DFT results

ωB97X-D3(BJ) predicts that the insertion ReCl5(g) + SiCl2(g) → Re(SiCl3)Cl4(g) has a first reactant's reacting Re–Cl bond length of 2.29 Å, a MBO of the reacting Re–Cl bond in reactant 1 of 1.04 and a Re Hirshfeld charge (first reactant) of 0.46 e.
ωB97X-D3(BJ) predicts that the gas-phase silylation ReCl5 + SiH2Cl2 → Re(SiHCl2)Cl4 + HCl has a first reactant's reacting Re–Cl bond length of 2.29 Å, a MBO of the reacting Re–Cl bond in reactant 1 of 1.04, a Re Hirshfeld charge (first reactant) of 0.46 e, a H–Si bond length (reacting bond, second reactant) of 1.47 Å and a Mayer bond order in reactant 2 of the H–Si bond involved in the reaction of 0.94.
ωB97X-D3(BJ) gives the gas-phase ligand-exchange reaction ReCl5 + Zn(C2H5)2 → Re(C2H5)Cl4 + Zn(C2H5)Cl a first reactant's reacting Re–Cl bond length of 2.29 Å, a MBO of the reacting Re–Cl bond in reactant 1 of 1.04, a Re Hirshfeld charge (first reactant) of 0.46 e, a Zn–C bond length (reacting bond, second reactant) of 1.96 Å, a Mayer bond order in reactant 2 of the Zn–C bond involved in the reaction of 0.97 and a Zn Hirshfeld charge (reactant 2) of 0.48 e.